Computed values

| crystal | system | method | remark | result |
|---|---|---|---|---|
| Mg at the Ir(111)/TiN(111) coincidence interface with N-terminated TiN | one solute per 1.02 nm² of interface, lattice-matched at 16:13 surface cells with a 13.9° twist, mismatch strain of 0.8% and 0.8% taken up by TiN | r²SCAN | not checked against measurements; an idealized interface, with no sites tried inside the TiN | surface segregation energy E_seg^surf relative to substitution in bulk Ir, solute on the TiN fracture surface (negative if bound) -1.54 eV |
| Ag at the coincidence heterointerface of Ir(111) on Si-terminated 3C-SiC(111) | one solute per 0.77 nm² of interface, lattice-matched at 4:3 surface cells with a 30° twist, mismatch strain of 1.9% and 1.9% taken up by SiC | r²SCAN | not checked against measurements; an idealized interface, with no sites tried inside the SiC; the conductor would break within itself first | solute free-surface segregation energy, Ir fracture surface vs bulk Ir substitutional site (negative if favourable) -1.28 eV |
| Mg at the coincidence interface of Ir(111) with β-Si3N4(0001) | one solute atom per 1.60 nm², matched at 25:3 surface cells, rotated by 30°, Si3N4 strained by 3.2% and 3.2% | r²SCAN | not checked against measurements; an idealized interface, with no sites tried inside the Si3N4; the fracture surfaces are metastable; includes a transfer of charge that parted faces wouldn't have | surface segregation energy E_seg^surf relative to substitution in bulk Ir, solute on the Si3N4 fracture surface (negative if bound) -0.94 eV |